DFT results

[PBEsol on HSE06 geometries] β-Si₃N₄ (No. 176), V_N-C_Si pair, charge -2, spin 1/2, on the N site with 3 Si at a mean 1.74 Å, about C1 symmetry, nucleus: N with 1 C at 1.45 Å and 2 Si at 1.72 to 1.75 Å, 1.45 Å from the atom with the most spin: isotropic part of the nitrogen-14 hyperfine tensor = 1.28 MHz, ¹⁴N anisotropic hyperfine constant b (A∥ = a + 2b) = 1.49 MHz, e²Qq/h (¹⁴N) = -3.18 MHz, integrated spin magnetization in the atom's Voronoi volume = 0.041 electrons
[r2SCAN on HSE06 geometries] α-GaN, Wᵢ center, charge +3, spin 1/2, about Cs symmetry, nucleus: N with 3 Ga at 1.96 to 1.98 Å and 1 W at 1.98 Å, 1.98 Å from the atom with the most spin, mean of 2 alike (remark: in a test radical the isotropic part was over 25% off the all-electron value): isotropic part of the nitrogen-14 hyperfine tensor = 0.60 MHz, ¹⁴N anisotropic hyperfine constant b (A∥ = a + 2b) = 3.13 MHz
[HSE06 hybrid DFT] wurtzite AlN (No. 186), V_Al-B_Al pair, charge 0, spin 3/2, about C1 symmetry, nucleus: N with 1 B at 1.59 Å and 2 Al at 1.93 to 1.94 Å, with the most spin: isotropic part of the nitrogen-14 hyperfine tensor = 9.92 MHz, ¹⁴N anisotropic hyperfine constant b (A∥ = a + 2b) = 12.3 MHz, e²Qq/h (¹⁴N) = 4.42 MHz, EFG asymmetry parameter η = 0.49, integrated spin magnetization in the atom's Voronoi volume = 0.785 electrons, atomic s spin population ρ_s (PAW sphere) = 0.021 electrons